Calculated properties

orthorhombic Re₃MnIr₄ (Pmm2) / r2SCAN meta-GGA / atomic volume 14.1 Å³/atom
orthorhombic PbBe₃O₄ (Ama2) / r2SCAN meta-GGA / magnetic moment per atom 0.00 μB per atom
monoclinic TbGeSe₃ (P2₁/c) / r2SCAN+D4 / bulk modulus 48 GPa
orthorhombic Sc₂ZrTaReOs₃ (Pmm2) / r2SCAN meta-GGA / formation energy -0.46 eV atom⁻¹